With PBEsol, we obtain for LiKO8I2 (R-3m) an average electron effective mass of 0.54 m_0.

With PBE, we obtain for CuNa2ClBr2 (P3m1) an average electron effective mass of 0.31 m_0.

With GLLB-SC, we obtain for Hf2SrBaO6 (P4/mmm) (sheared by +4.5% between the [001] and [110] axes) (remark: doubtful: the result may have an error that comes from the set-up or the analysis) an average electron effective mass of 0.55 m_0.

Calculations on ilmenite SnZnO3 ((0001) biaxial strain, ε = +1%) with PBEsol yield an average electron effective mass of 0.18 m_0.

With GFN1-xTB (tight binding), we obtain for Ti3ZrO8 (C222) (-3% uniaxial deformation along [001]) (remark: doubtful) an average electron effective mass of 1.24 m_0.

Calculations on Al3As2Sb (P3m1) (+1% biaxial strain in the (0001) plane, other dimensions held) with PBEsol yield an average electron effective mass of 0.19 m_0.

With PBE, we obtain for GeCO4 (C2) (same cell size and shape as SiCO4) an average electron effective mass of 0.66 m_0.

With PBEsol, we obtain for Zn3TeO6 (R3) (-3.6% (0001) biaxial strain, out-of-plane dimension fixed) an average electron effective mass of 0.26 m_0.

With WC, we obtain for Cd6S5Se (P3m1) an average electron effective mass of 0.10 m_0.

With r²SCAN, we obtain for ScMgKH6 (P-6m2) an average electron effective mass of 0.69 m_0.

With non-SCC DFTB+LJ (tight binding), we obtain for BN (P6_3/mmc) ((0001) biaxial strain, ε = -0.5%) an average electron effective mass of 0.59 m_0.

Calculations on Mo2SSe2Te (P3m1) ((0001) biaxial strain, ε = -1.5%) with LDA yield an average electron effective mass of 0.52 m_0.